GFN1-xTB (tight binding) predicts that Sn5GeSi2 (Cm) has a longitudinal speed of sound in a polycrystal of 4.056 km/s, a transverse speed of sound in a polycrystal of 1.927 km/s and an elastic Debye temperature of 209.8 K.
DFT-PBEsol predicts that Ga4Sb3P (P-43m) has a longitudinal speed of sound in a polycrystal of 4.392 km/s, a transverse speed of sound in a polycrystal of 2.527 km/s and an elastic Debye temperature of 281.2 K.
PET-OMAD-S+D3(BJ) (machine-learned potential) gives cubic ordered Zn0.75Cd0.25Se (P-43m) a longitudinal speed of sound in a polycrystal of 4.142 km/s, a transverse speed of sound in a polycrystal of 2.075 km/s and an elastic Debye temperature of 243.8 K.
GFN1-xTB (tight binding) gives SnGe (F-43m) a longitudinal speed of sound in a polycrystal of 4.118 km/s, a transverse speed of sound in a polycrystal of 2.007 km/s and an elastic Debye temperature of 220.4 K.